PET-OMat-S (machine-learned potential) gives rhombohedral Na3MnH6 (R-3) (remark: doubtful: the cell is unstable against strain in DFT) an elastic stiffness c11 of 46.82 GPa, an elastic stiffness c12 of 28.32 GPa, an elastic stiffness c13 of 17.23 GPa, an elastic stiffness c33 of 62.73 GPa and an elastic stiffness c44 of -2.32 GPa.
PET-MAD-S 1.6 (machine-learned potential) predicts that monoclinic Sr4Se2BrCl3 (Cm) (remark: without LO-TO splitting) has a highest Γ-point phonon frequency of 198 1/cm.